PBE0-D3(BJ)//ωB97M-V run on the gas-phase reaction Zr(OMe)3(OiPr) → ZrH(OMe)3 + Me2CO (remark: not checked against measurements; the saddle lies below the separated products) finished: ΔH^‡(298 K), single step = 182.9 kJ mol⁻¹
ωB97M-V//PBE0-D3(BJ) run on gas-phase reaction TiMe4 + H2S → TiMe3(SH) + CH4 (remark: not checked against measurements; the barrier from the reactants' complex may be much higher) finished: apparent enthalpy barrier of the single step at 298 K, relative to infinitely separated reactants = 44.6 kJ mol⁻¹, Gibbs free energy of activation at 298 K and 1 bar (one step, relative to separated reactants) = 88 kJ mol⁻¹, Gibbs free energy of activation at 500 K and 1 bar (one step, relative to separated reactants) = 117 kJ mol⁻¹, Gibbs free energy of activation at 700 K and 1 bar (one step, relative to separated reactants) = 144 kJ mol⁻¹